{"compound": "Ca₂Cu(PO₄)₂", "space_group": "P-1, No. 2", "method": "r²SCAN+U", "calculated smallest valence-to-conduction band separation at the same k-point [eV]": 2.57}
{"compound": "ordered Hg₀.₅Cd₀.₅Te", "space_group": "R3m, No. 160", "method": "HSE06+D3", "static dielectric constant κ": 13}
{"compound": "RbRh2As2", "space_group": "I4/mmm", "method": "r2SCAN", "mass density [g cm⁻³]": 6.48, "energy relative to the most stable decomposition products [meV/atom]": -131, "cohesive energy (E_coh) [eV atom⁻¹]": 4.18, "DOS(EF) [per eV per atom]": 0.30}
{"compound": "CaSb₃O₆", "space_group": "R-3, No. 148", "method": "r²SCAN+rVV10, for the best-conducting or the mean polarisation", "remark": "only of the mean ε", "energy of the first plasmon for the polarisation of highest conductivity or averaged over polarisations [eV]": 0.83}
{"compound": "MgWIr₂", "space_group": "P4/mmm, No. 123", "method": "r2SCAN", "B0 [GPa]": 210}
{"compound": "Mg2Ni2Sn", "space_group": "Immm", "method": "r2SCAN", "enthalpy of formation [eV atom⁻¹]": -0.2}
{"compound": "Ca₂TaMoO₆", "space_group": "P2₁/c, No. 14", "system": "temperature: 300, grain: 20", "method": "Boltzmann equation in r²SCAN+U", "mean fractional linewidth ⟨Γ/ω⟩ at T = 300 K from the r2SCAN+U phonon Boltzmann equation [%]": 1.87, "κC/(κP + κC) at T = 300 K (r2SCAN+U phonon BTE) [%]": 8.47}
{"compound": "Sc₂GeTe₄", "space_group": "R-3m, No. 166", "method": "r²SCANh", "remark": "without LO-TO splitting", "maximum zone-center phonon frequency (no LO-TO splitting) [cm-1]": 251}
{"compound": "Hg₄CdAs₂I₄", "space_group": "P2₁, No. 4", "method": "r²SCAN+rVV10", "B0 [GPa]": 28}
{"compound": "V₆O₁₁", "space_group": "P-1, No. 2", "method": "r²SCAN+U, with HSE06's ε∞", "wavenumber of the highest vibrational mode at the Brillouin zone center with TO–LO splitting [cm-1]": 827, "greatest of the three principal refractive indices": 2.78}
{"compound": "CuPtO2", "space_group": "Pmna", "method": "r2SCAN", "magnetic moment [μ_B/atom]": 0.0}
{"compound": "ZrFe₃Ge₂(100) surface", "space_group": "P2₁/m, No. 11", "method": "r2SCAN", "work function [eV]": 4.1}